{"compound": "Sc5SbTe4", "space_group": "R-3m", "method": "r2SCAN+rVV10", "K0 [GPa]": 71}
{"compound": "Sr2FeC2N2", "space_group": "Ibam, orthorhombic", "method": "r2SCAN", "K0 [GPa]": 104}
{"compound": "In5Co2Zr4", "space_group": "P2/m, monoclinic", "method": "r2SCAN", "K0 [GPa]": 100}
{"compound": "InCa3", "space_group": "P63/m, hexagonal", "method": "r2SCAN", "K0 [GPa]": 23}
{"compound": "TaS", "space_group": "P-6m2, hexagonal", "method": "r2SCAN", "K0 [GPa]": 210}
{"compound": "ThY3N4", "space_group": "Cmmm, orthorhombic", "method": "r2SCAN", "K0 [GPa]": 171}
{"compound": "Sn3Pb3Zr10", "space_group": "P-62m, hexagonal", "method": "r2SCAN", "K0 [GPa]": 108}
{"compound": "PtSc4Te", "space_group": "Pnma, orthorhombic", "method": "r2SCAN", "K0 [GPa]": 81}
{"compound": "wurtzite LiCl", "method": "r2SCAN+rVV10", "K0 [GPa]": 28, "expt.": "LiCl (rocksalt, Fm-3m): bulk modulus = 29.8 GPa (293 K)"}
{"compound": "Rh4Ca3Ge4", "space_group": "I-43m, cubic", "method": "r2SCAN", "K0 [GPa]": 112}
{"compound": "CaSr4Si3", "space_group": "I4/mcm, tetragonal", "method": "r2SCAN", "K0 [GPa]": 36}
{"compound": "Fe6BP", "space_group": "P21/m", "method": "r2SCAN", "K0 [GPa]": 177}
{"compound": "La3Sn", "space_group": "Pm-3m", "method": "r2SCAN+rVV10", "K0 [GPa]": 45}
{"compound": "FeMn5", "space_group": "Cmmm, orthorhombic", "method": "r2SCAN", "K0 [GPa]": 81}
{"compound": "Y10Sn3Te3", "space_group": "P-62m", "method": "r2SCAN", "K0 [GPa]": 64}
{"compound": "CuCrSnS4", "space_group": "P4122", "method": "r2SCAN", "K0 [GPa]": 88}
{"compound": "InTe3", "space_group": "Cmcm, orthorhombic", "method": "r2SCAN+rVV10", "K0 [GPa]": 39}
{"compound": "GaZr3C4", "space_group": "Pm-3m, cubic", "method": "r2SCAN", "K0 [GPa]": 206}
{"compound": "ZnCoSc2", "space_group": "Fm-3m, cubic", "method": "r2SCAN", "K0 [GPa]": 88}
{"compound": "Hf3ScO", "space_group": "Pm-3m, cubic", "method": "r2SCAN", "K0 [GPa]": 126}
{"compound": "wurtzite-derived MoZn3N4", "method": "r2SCAN", "K0 [GPa]": 160}
{"compound": "Be2Hf", "space_group": "P6/mmm, hexagonal", "method": "r2SCAN", "K0 [GPa]": 131}
{"compound": "Ba2NiOsO6", "space_group": "P-3m1", "method": "r2SCAN", "K0 [GPa]": 130}
{"compound": "InSiSe3", "space_group": "R-3, rhombohedral", "method": "r2SCAN+rVV10", "K0 [GPa]": 33}